GeH4 adsorbed on α-cristobalite SiO2(101) with 2.4 OSiMe3 and 2.4 OH per nm², coverage 0.61 per nm², intact / r2SCAN+rVV10 (remark: one of several forms of this termination) / surface distortion energy: 0.02 eV / ΔE_def of the adsorbate: 0.00 eV / adsorbate-slab interaction energy, excluding deformation energies: -0.30 eV / E_ads,nl (nonlocal dispersion part of the adsorption energy): -0.23 eV / change in zero-point energy upon adsorption: 0.05 eV / top harmonic vibrational wavenumber of the adsorbate: 2194 1/cm